DFT results

La5 N1 S4(100) surface in R$\bar{3}$m, rhombohedral, 13.6 Å thick by HSE => computed band gap 0.00 eV
Ca2MgPd2 in Immm by HSE => computed band gap 0.00 eV
Au1 Ga5 Ti6 in Immm, orthorhombic by HISS => computed band gap 0.00 eV
Hf1 Se6 Ti2 in P$\bar{3}$1m, trigonal, ultrathin sheet, 2L by vdW-DF3-opt1 => computed band gap 0.00 eV
Ir4 N5 P3 in P1, triclinic by HSE => computed band gap 0.97 eV
Ga1 Hg2 V1 in P4/mmm, tetragonal by r2SCAN+SOC => computed band gap 0.00 eV
Mg4TeSeCl4 in C2/m by HSE06+D3(BJ) => computed band gap 2.54 eV
Ag1 Ba1 S2 Sc1 Se1 in Cmcm, orthorhombic by HISS => computed band gap 2.32 eV
GaAl7Sb4As4 in Pmm2 by r²SCAN => computed band gap 0.96 eV
Co1 Mn1 in P$\bar{3}$m1, trigonal by HSE => computed band gap 0.00 eV
Ag4 Sn1(101) surface in I4/m, tetragonal, 10.6 Å thick by rev-vdW-DF2 => computed band gap 0.00 eV
Ag1 Bi1 F4 in P4/mmm, tetragonal by optB86b-vdW => computed band gap 2.03 eV
Cs$_2$AgBiBr$_6$ double perovskite by r²SCAN => computed band gap 1.65 eV; vs lab value: band gap = 1.95 eV (double perovskite)
B3 Ta1 Ti1(001) surface in Cmcm, orthorhombic, 7.7 Å thick by HSE03 => computed band gap 0.00 eV
Ga1 Ni1 Y1(010) surface in Pnma, orthorhombic, 6.4 Å thick by GGA-PBEsol => computed band gap 0.00 eV
BaInTeO6 in P312, (11-20) surface, 5.5 Å film by MS0 => computed band gap 0.00 eV